First-principles data

According to HSE06+BSE, Ca6ZrO8 (Fm-3m) has a binding energy of the lowest direct exciton of 0.945 eV, an energy of the lowest bright exciton of 4.891 eV and a refractive index at 589 nm with excitons of 1.905.